[ωB97M-V/SMD//B3LYP-D4] second intermediate in the aqueous cleavage of the Hf-N bond of Hf(OH)3-NHHf(OH)3 (a cluster model of the oxidised surface of a nitride of Hf) by H3PO4, 3 further explicit waters, etchant at 1 mol/L, a path on which the metal first binds the new group; at this point: with the bond whole and a new group other than water on the metal: Hf-N Wiberg bond order (bond to the leaving group) = 0.54, IAO charge on the central Hf atom = 1.71 e, intrinsic atomic orbital (IAO) charge of the departing nitrogen = -0.97 e